Calculations on an O atom (bonded to 2 Ga and 1 Zn; 2.94 Å from the defect) at interstitial H (charge +1; as a hydroxyl; nearest metals Ga at 2.3 Å, Zn at 2.4 Å, Zn at 2.5 Å, Ga at 2.6 Å and Zn at 3.2 Å) in amorphous InGaZnO4 generated with a cooling rate of 3 K/ps with r2SCAN meta-GGA (remark: such values missed their lab check; a learned potential made the glass) yield a quadrupole coupling C_Q of ¹⁷O of 4.67 MHz and a field-gradient asymmetry η of 0.52.